First-principles data

| compound | symmetry | method | result |
|---|---|---|---|
| trigonal Nb2SrBa3O9 | P-3m1 | hybrid DFT (HSE06) | a-axis length 5.933 angstrom; c 7.692 angstrom; theoretical density 5.873 g/cc; avg. NN distance r_NN 2.159 angstrom |
| tetragonal ordered Hg0.125Cd0.125Zn0.75Se | P-42m | DFT (r2SCAN) | cell volume per atom 24.2 Å^3/atom |